DFT results

We ran GGA-PBEsol on randomly distributed Al_Hf substitutional defects in hafnium nitride (HfN) (Fm-3m) (2.9 per 100 lattice sites, or 6% of the Hf sites) and found that its theoretical density is 13.6 g/cc and its ΔV/V_0 vs. the defect-free crystal with equal site count (uncertainty ≥ 0.5 percentage points) is -1.2 %.

When Pd_6/TiN(111)-Ti (clean surface, Ti-terminated) (lowest form found, unreacted with the surface) is calculated with r2SCAN+rVV10 (remark: this method missed its lab check; a larger cell may hold a lower, longer shape; the program warned about an electronic state; the slab's magnetism may be an artefact), the energy released per atom when isolated adatoms aggregate into the cluster (positive if exothermic) is 0.24 eV and the energy to remove one atom from the cluster as an isolated adatom is 0.48 eV.

We ran rev-vdW-DF2 on r2SCAN+rVV10 geometries on single Fe atom on freestanding 1H-MoSe2 monolayer with an Se divacancy formed by removing the top and bottom Se atoms of one column (remark: the same calculation in r2SCAN+rVV10 missed its lab check) and found that its binding energy at the global-minimum site with respect to the free atom, positive if bound is 3.63 eV, its E_TS (through-sheet penetration, free atom = 0) is -2.36 eV, its energy of the lowest-energy site referenced to the adatom on the pristine sheet is -1.78 eV and its transition-state energy of through-layer migration, adatom on the pristine layer as reference is -0.50 eV.

When the C_O substitution in the Mo(110)/amorphous SiO2/Mo(110) sandwich containing 1.8 extra O per nm² (1.4 Å from the electrode's outer plane at interface 1, at a site bonded to 2 Mo + 1 Si, 8.9×10¹³ per cm²) is calculated with r²SCAN (remark: one site in one model), the Bader electron transfer from the defect to the electrode is -0.39, the d_min of the C atom (bond to Si) is 1.85 angstrom and the net atomic charge of C from Bader analysis is -1.84 e.

When a Zn atom (bonded to 3 O and 1 H; to 4 O without the defect; 1.69 Å from the defect) at an O vacancy holding one H (charge -1; as H on metal; the missing O was bonded to 1 In, 1 Ga and 2 Zn; nearest metals Zn at 1.9 Å, Zn at 1.9 Å, In at 2.5 Å, Ga at 2.9 Å and In at 3.4 Å) in non-crystalline In–Ga–Zn oxide with [In]:[Ga]:[Zn] = 1:1:2 is calculated with LAK on r2SCAN geometries (remark: such values missed their lab check; a learned potential made the glass; it may ionize in a larger cell; metals trap two of the electrons, and in HSE06 such forms are almost never as stable as charge +1; includes a lasting rearrangement of the glass), the ⁶⁷Zn quadrupole coupling C_Q (eQV_zz/h) is -13.5 MHz.

When gaseous SnMeF3 (name: trifluoro(methyl)tin) is calculated with ωB97X-D3(BJ), the distance between Sn and C is 2.095 angstrom, the Sn–F interatomic distance (central atom to ligand) is 1.900 angstrom, the C–Sn–F angle is 114 degrees and the angle subtended at Sn by two F atoms is 104 degrees.

When Ge substituting for Li (Ge_Li) in ferroelectric lithium tantalate (R3c) (with the pure elements as reservoirs) is calculated with rev-vdW-DF2 with HSE06 band edges (remark: not checked against measurements), the defect formation energy with E_F halfway between the VBM and CBM is 1.24 eV and the equilibrium charge state for a mid-gap Fermi level is 3 e.

We ran a collision-limit estimate on ωB97M(2)//PBE0-D3(BJ) on the gas-phase reaction SnMe3(acac) → SnMe2(acac) + Me (acac: acetylacetonato) (remark: not checked against measurements) and found that its log10 of an upper bound on the high-pressure rate constant in s⁻¹ at 200 °C is -13.1, its log10 of an upper bound on the high-pressure rate constant in s⁻¹ at 300 °C is -7.6 and its log10 of an upper bound on the high-pressure rate constant in s⁻¹ at 400 °C is -3.7.

When off-center substitutional H at the Si site in titanium monosilicide (TiSi) (Pnma) is calculated with r²SCAN, the relaxation volume V_rel calculated with a supercell of 192 lattice sites is -3.6 Å³, the nearest defect atom–Ti distance is 1.86 angstrom, the H defect-atom offset from the site center, Δr is 1.09 angstrom and the Bader charge of the H defect atom is -0.66 e.

When Br substituting for Se (Br_Se) in 2H-tungsten diselenide (P6_3/mmc) is calculated with r2SCAN+rVV10, the number of unpaired electrons in the +1 charge state is 0.0 and the number of unpaired electrons in the 0 charge state is 1.

When the reaction MoO2Cl2 → MoOCl2* + O* (dissociative adsorption) on bare Cu(111) facet (0.88 nm² cell) is calculated with r2SCAN+rVV10 (remark: not checked against measurements), the pre-reaction adsorption energy, negative when bound is -1.45 eV.

We ran r2SCAN + T-matrix and Boltzmann transport on P substituting for O (P_O) in magnesium oxide (MgO) (Fm-3m) (neutral, 1 unpaired electron, 1e20 defects/cm³) (remark: this method missed its lab check; leaves out scattering by the defect's spin or reorientation; the change in the bonds probably reaches beyond the atoms calculated) and found that its lattice thermal conductivity κ_L at 300 K in the mass-only approximation for defect scattering is 51.4 W/mK and its lattice thermal conductivity κ_L at 300 K including only the force-constant perturbation of the defect is 33.1 W/mK.

When the reaction Si-C + H2O → Si-OH + H-C of one molecule with one Si-C bond in a-SiCN:H (21 at.% H, Si46N32C26H28) (at one 1.9 Å bond picked as typical, with the attacked Si bonded to 2 N and 2 C, and the leaving C to 2 H and 2 Si at angles of 107°, 110° and 112° to the bond) is calculated with r2SCAN+rVV10 (remark: this method missed its lab check on reaction energies; the glass is a bond-switching model; this glass's gap and easiest reactions may be those of defects), the Δ_rG at 25 °C and gas partial pressures of 1 bar each is -0.02 eV, the Δ_rG at 400 °C and gas partial pressures of 1 bar each is 0.64 eV and the Δ_rG at 900 °C and gas partial pressures of 1 bar each is 1.49 eV.

When an In atom (neighbours O at 2.07, 2.10, 2.13 and 2.22 Å; H at 1.94 Å; nearest metal In at 3.30 Å; 1.94 Å from the defect) at an O vacancy holding two H (charge +2; as one H on metal and a hydroxyl; the missing O was bonded to 4 In; nearest metals In at 2.0 Å, In at 2.1 Å, In at 2.7 Å, In at 2.8 Å and In at 3.8 Å) in amorphous In2O3 is calculated with HSE06 ΔSCF on r2SCAN geometries (remark: not checked against measurements; a learned potential made the glass; without the cell's charged background, about 0.2 eV higher per unit of positive charge), the ΔE_B(In 3d) with respect to the pristine-film In average is 0.51 eV.

We ran HSE06 ΔSCF on r2SCAN+rVV10 geometries on a Cl atom (bonded to Si, and to Zn of the surface) of intact adsorbed Si2Cl6 on clean surface of InGaZnO4 in the amorphous phase (coverage 0.86 per nm²) (remark: not checked against measurements; one small patch, and a learned potential made the glass; at best metastable, as a reacted form is lower) and found that its Cl 2p3/2 binding energy minus that of Cl bonded to Si in gaseous Si2Cl6 is -0.56 eV.

We ran HSE on wurtzite Al0.67Sc0.33N alloyed with Ca and Ti at 2.08% and 2.08% of the cation sites, respectively (stress-free, one quasi-random Al30Sc16TiCaN48 cell) (remark: the same calculation in r2SCAN+rVV10 missed its lab check) and found that its ε∞ (E ⊥ c) is 4.82 and its ε_zz^∞ (z ∥ c) is 5.06.

When a surface Si atom (bonded to F and 3 N; 1.5 Å below the surface's top heavy atom; one of 4 alike) of amorphous Si3N4 with 4.3 F and 4.3 NH per nm² is calculated with r2SCAN on r2SCAN+rVV10 geometries (remark: one small patch, and a learned potential made the glass; the surface is metastable, as it has a lower form), the Bader effective charge of silicon in the ground state is 3.10 e, the Bader charge of Si with the core hole (hole charge included) is 3.05 e and the initial-state Si 2p3/2 CLS range over like atoms (max − min) is 0.43 eV.

When interstitial N in WO3 (P21/c) is calculated with HSE (remark: a lower state may be missing; a further charge may be stable; this method missed its lab check), the most positive thermodynamically stable charge state is 3 e and the lowest stable charge state is 0.00 e.

When the reaction Ru(acac)3 → Ru(acac)2* + acac* (Ru(acac)3 = tris(acetylacetonato)ruthenium) on a-Ta2O5 with an OH site density of 4.7 sites/nm² (1.27 nm² cell, gas at 10 Pa) is calculated with transition-state theory on HSE06-D3(BJ)//r2SCAN+rVV10 (remark: r2SCAN+rVV10 missed its lab check on sticking probabilities; a lower path may exist; crowded by its periodic images; one patch of a glass that a learned potential made; other bonds change too; the product can fall back, so it assumes a further step that takes 1 s; the saddle may be that of another motion; the slab has a lower form; with estimated vibrations), the log₁₀ of the net reaction rate per surface site (s⁻¹) at 150 °C, side reactions ignored is -20.3, the log₁₀ of the net reaction rate per surface site (s⁻¹) at 250 °C, side reactions ignored is -16.3, the log₁₀ of the net reaction rate per surface site (s⁻¹) at 350 °C, side reactions ignored is -15.0 and the log₁₀ of the net reaction rate per surface site (s⁻¹) at 450 °C, side reactions ignored is -15.3.

When a surface O atom (bonded to 4 Zn; 2.6 Å below the surface's top heavy atom; one of 4 alike) of fluorinated wurtzite ZnO(10-10), with 11.9 F per nm² is calculated with r2SCAN ΔSCF on r2SCAN+rVV10 geometries (remark: its lab check passed, but had no case like this; the surface is metastable, as it has a lower form), the O 1s BE (vs. E_vac, one-point calibration to experiment) is 536.99 eV, the O 1s core-level shift with respect to the substrate line is -0.18 eV, the O 1s CLS in the initial-state approximation, relative to the substrate peak is -0.32 eV and the final-state contribution to the O 1s core-level shift relative to the substrate peak is 0.14 eV.

When a Zn atom (neighbours O at 1.92, 1.98 and 1.99 Å; nearest metal Ga at 2.73 Å; 1.93 Å from the defect) at an O vacancy (charge +1; the missing O was bonded to 1 Ga and 3 Zn; nearest metals Zn at 1.9 Å, Zn at 1.9 Å, Ga at 2.0 Å, Zn at 2.1 Å and Zn at 3.7 Å) in amorphous GaZnO_x (Ga/Zn = 1/1) is calculated with r²SCAN (remark: a learned potential made the glass; this form is never the stable one in HSE06), the site-projected s spin magnetisation (PAW sphere) is 0.031 electrons, the p spin population ρ_p inside the atom's PAW sphere is 0.032 electrons and the d-orbital spin population in the atom's PAW sphere is 0.007 electrons.

When an isolated pair of neutral K and Rh atoms (lowest electronic state found, relative to the separate atoms) is calculated with scalar-relativistic CCSD(T) (remark: not checked against measurements), the interaction potential at an internuclear distance of 1.4 Å is 17.12 eV, the interaction potential at an internuclear distance of 1.5 Å is 10.11 eV, the interaction potential at an internuclear distance of 1.6 Å is 5.666 eV, the interaction potential at an internuclear distance of 1.8 Å is 1.318 eV and the interaction potential at an internuclear distance of 2 Å is -0.045 eV.

We ran r2SCAN with half a core hole on an O atom (neighbours In at 2.05 Å (which has 5 O), In at 2.05 Å (5 O), In at 2.08 Å (6 O)) in amorphous InZnO_x (In/Zn = 1/1) (defect-free, quenched sample 2, 1 eV broadening, energy scale calibrated to ZnO's measured peak) (remark: such values missed their lab check; a learned potential made the glass) and found that its oxygen K-edge XAS onset (0.25 Mb cross-section threshold) is 531.59 eV, its centroid energy of the O K-edge absorption spectrum between 528 and 548 eV is 538.64 eV, its X-ray absorption peak energy E_p (O K edge, 1st of 2 peaks) is 538.6 eV and its photon energy of O K-edge absorption peak 2 of 2 is 545.1 eV.

We ran LAK on r2SCAN geometries on a Zn atom (bonded to 4 O; 3.27 Å from the defect) at interstitial H (charge -1; as H on metal; nearest metals Zn at 1.6 Å, Zn at 1.7 Å, Zn at 2.9 Å, In at 2.9 Å and Ga at 3.0 Å) in non-crystalline In–Ga–Zn oxide with [In]:[Ga]:[Zn] = 5:1:3 (remark: such values missed their lab check; a learned potential made the glass; usually not the lowest form at this charge) and found that its ⁶⁷Zn quadrupole coupling C_Q (eQV_zz/h) is 27.9 MHz.

We ran PBE0-D3(BJ)//ωB97X-D3(BJ) on the gas-phase dissociative electron attachment e⁻ + AlCl2(dmae) → AlCl2⁻ + dmae (dmae: 2-dimethylaminoethoxo) (remark: not checked against measurements) and found that its 0 K thermochemical limit for the reaction is 3.57 eV.

We ran scalar-relativistic Hartree-Fock on a pair of neutral C and Mn atoms in vacuum (lowest electronic state found, spin-unrestricted) (remark: unlike r2SCAN's) and found that its net number of unpaired spins at a separation of 0.8 Å is 3.

When yttrium-doped wurtzite GaN (8.33% of cation sites) ((0001) film at +2% biaxial strain, one quasi-random Ga44Y4N48 cell, lowest unconstrained path found for polarization reversal in 48 formula units) is calculated with r²SCAN (remark: not checked against measurements), the ferroelectric switching energy barrier is 86.9 meV per formula unit.

When a free-standing (010) film of 6 cation layers cut from polar orthorhombic (Pca21) HfO2 (polar axis c, at -3% biaxial strain, bare) is calculated with PBEsol on r2SCAN+rVV10 geometries (remark: not checked against measurements), the surface energy σ (mean of both faces, relative to the equally strained crystal) is 1.99 J m⁻², the energy with respect to strain-free monoclinic bulk (P21/c) is 652.6 meV per cation, the parent-crystal energy at the film's strain, referenced to the bulk monoclinic P21/c phase at zero strain is 140.6 meV per cation and the absolute value of the vacuum-level discontinuity across the film is 0.00 eV.

When an O atom (bonded to 2 Ga and 1 Zn; 2.84 Å from the defect) at an O vacancy holding one H (charge -1; as H on metal; the missing O was bonded to 3 Ga; nearest metals Ga at 1.6 Å, Ga at 1.8 Å, Ga at 2.1 Å, Ga at 3.4 Å and Ga at 3.6 Å) in non-crystalline In–Ga–Zn oxide with [In]:[Ga]:[Zn] = 1:3:2 is calculated with r²SCAN (remark: such values missed their lab check; a learned potential made the glass; metals trap two of the electrons, and in HSE06 such forms are almost never as stable as charge +1), the NQCC C_Q for ¹⁷O is 4.94 MHz and the η_Q is 0.26.

We ran ωB97X-D3(BJ) on the gas-phase insertion Si(CH3)3(N(CH3)2) + SiH2 → CH3N(CH3)Si(CH3)2SiH2CH3 and found that its ΔS‡ (298 K, 1 bar, singlet path, vs. separated reactants) is -188.3 J/(mol K) and its ZPE contribution to ΔH‡ relative to the separated reactants on the singlet surface is 14.7 kJ/mol.

When the surface reaction CH3CH(CH3)CHC(CH3)CH3_ads → CH3C(CH3)CHC(CH3)CH3_ads + H_ads on single-crystal Ru(0001) is calculated with r2SCAN+rVV10//rev-vdW-DF2 (remark: not checked against measurements), the ΔE_rxn (species adsorbed separately) is -0.62 eV.

We ran GGA-PBEsol on La3Ir2 (R-3) (r2SCAN structure) (remark: the structure isn't fully relaxed) and found that its ballistic conductance per unit area across the (0001) plane is 0.246 ×10¹⁵ S/m², its ballistic conductance per unit area across the (10-10) plane is 0.261 ×10¹⁵ S/m², its ballistic conductance per unit area across the (11-20) plane is 0.259 ×10¹⁵ S/m² and its ballistic conductance per unit area across the (10-11) plane is 0.260 ×10¹⁵ S/m².